Computed values

Formula; Theory; Shortest interatomic distance to Re at the equilibrium adsorption site (lowest in energy) [Å]; Vertical distance above the outermost atom of the clean surface, at the minimum-energy site [Å]; Bader charge at the lowest-energy site [e]; Magnitude of the adatom's Hirshfeld magnetic moment (spin only) at the lowest-energy site [μ_B]; Energy in the hcp hollow less that in the fcc hollow [eV]
a single Zn adatom on Re(0001); r2SCAN+rVV10; 2.61; 2.06; 0.15; 0.00; 0.085